formula, symmetry, case, theory, result
CuP2Si, I-42d, uniaxial [100] strain of -3.6%, DFT (r2SCAN), V/N 17.6 Å^3/atom
TiP, Fm-3m, -, DFT (r2SCAN), incompressibility 143 GPa